Computed values

With r2SCAN, we obtain for P on Si's site near the interface of Si4O5N2 on Si(001) (3.5 Å into the Si from interface 1) (remark: one site in one model; shallow levels aren't counted) a stable charge across the gap of Si of 1 e. Calculations on B on Si's site with added H near the interface of SiO2 on Si(001) (model 3) (7.7 Å into the Si from interface 1) with HISS (remark: one site in one model; shallow levels aren't counted) yield a stable charge across the gap of Si of 0.00 e.